DFT results

crystal, space group, system, theory, result
Ca3 Cu4 Sr1, No. 156, "+2% uniaxial strain along [1-100], other dimensions held", GGA-PBEsol, density of states within about 0.2 eV of the Fermi energy 0.542 states/eV per atom; strain energy 2.415 meV/atom; longitudinal stress in uniaxial tension (+) or compression (−) 1.354 GPa
Li3 Pd7, No. 12, -, r²SCAN, density of states within about 0.2 eV of the Fermi energy 0.730 states/eV per atom
Cu1 Ge4 Se3 Te2, No. 107, at 1 GPa, r²SCAN, density of states within about 0.2 eV of the Fermi energy 0.372 states/eV per atom
Cu2 Ge1 Sb2 Sr1, No. 164, -, GGA-PBEsol, density of states within about 0.2 eV of the Fermi energy 0.139 states/eV per atom
Nb1 Ni1, No. 51, +2.4% uniaxial strain along [001], vdW-DF-C09, density of states within about 0.2 eV of the Fermi energy 1.057 states/eV per atom; ⟨v_F⟩ 3.021 10⁵ m/s
CoNi2In4, R-3m, -, GGA-PBEsol, density of states within about 0.2 eV of the Fermi energy 0.713 states/eV per atom; spin polarisation near the Fermi level -16.49 %; largest single-site spin moment (m_max) 1.028 μB
Nb2NiBi, P21/m, +0.5% biaxial strain in the (010) plane, v2-sregTM, density of states within about 0.2 eV of the Fermi energy 0.841 states/eV per atom
Co1 Ir1 Si1, No. 129, -, DFT-LDA, density of states within about 0.2 eV of the Fermi energy 1.153 states/eV per atom
Pt1 Sn3 Sr1, No. 107, on the lattice of SrPtGe3, r²SCAN, density of states within about 0.2 eV of the Fermi energy 0.257 states/eV per atom
Fe1 Mn1 Pt1 Ti1, No. 47, +2.4% uniaxial strain along [001], GGA-PBEsol, density of states within about 0.2 eV of the Fermi energy 0.696 states/eV per atom; ⟨v_F⟩ 2.800 10⁵ m/s; spin polarisation near the Fermi level -13.11 %; largest single-site spin moment (m_max) 3.067 μB; strain energy 2.531 meV/atom; longitudinal stress in uniaxial tension (+) or compression (−) 2.881 GPa
Te4 V3, No. 12, +4.5% shear strain between [100] and [010], r²SCAN, density of states within about 0.2 eV of the Fermi energy 0.544 states/eV per atom; spin polarisation near the Fermi level 17.49 %; largest single-site spin moment (m_max) 2.230 μB
As6 Hf2 Mo1, No. 21, on the lattice of Nb2MoAs6, r2SCAN+rVV10, density of states within about 0.2 eV of the Fermi energy 0.617 states/eV per atom
Al3 Cu2 Ir1 Zr3, No. 189, at 12 GPa, r2SCAN-L, density of states within about 0.2 eV of the Fermi energy 0.749 states/eV per atom
Ni1 P1 Sb1 Zr2, No. 194, -, GGA-PBEsol, density of states within about 0.2 eV of the Fermi energy 0.597 states/eV per atom
Co5Cu, P2/m, +1.5% biaxial strain in the (010) plane, GGA-PBEsol, density of states within about 0.2 eV of the Fermi energy 1.070 states/eV per atom; spin polarisation near the Fermi level -70.39 %; largest single-site spin moment (m_max) 1.628 μB; mean in-plane stress σ_∥ (positive = tensile) 5.887 GPa
Cd2WVN4, P-6m2, on the lattice of Cd2WMoN4, AM05, density of states within about 0.2 eV of the Fermi energy 0.334 states/eV per atom; spin polarisation near the Fermi level -47.36 %; largest single-site spin moment (m_max) 0.422 μB